WSiC₂ (P6₃mc, no. 186); PET-MAD-S 1.6 (machine-learned potential) (remark: without LO-TO splitting); highest-frequency Γ mode without LO–TO splitting: 794 cm^-1
Al₄CuRh (I422, no. 97); PET-OMAD-S (machine-learned potential) (remark: without LO-TO splitting); highest-frequency Γ mode without LO–TO splitting: 345 cm^-1
AlYLuMg (F-43m, no. 216); PET-OMat-S (machine-learned potential) (remark: without LO-TO splitting); highest-frequency Γ mode without LO–TO splitting: 235 cm^-1
ReMnS₄ (P-1, no. 2); MACE-MPA-0+D3(BJ) (machine-learned potential) (remark: without LO-TO splitting); highest-frequency Γ mode without LO–TO splitting: 373 cm^-1
VZr₃O₈ (Immm, no. 71); PET-OMat-S (machine-learned potential) (remark: without LO-TO splitting); highest-frequency Γ mode without LO–TO splitting: 751 cm^-1
AuCoC₂Se₂ (Pc, no. 7); GGA-PBE (remark: without LO-TO splitting); highest-frequency Γ mode without LO–TO splitting: 597 cm^-1
La2GaAlO6 (I4/m); SevenNet-l3i5 (machine-learned potential) (remark: without LO-TO splitting); highest-frequency Γ mode without LO–TO splitting: 707 cm^-1
SnPtS4 (P2/m); PBE+D3(BJ) (remark: without LO-TO splitting); highest-frequency Γ mode without LO–TO splitting: 333 cm^-1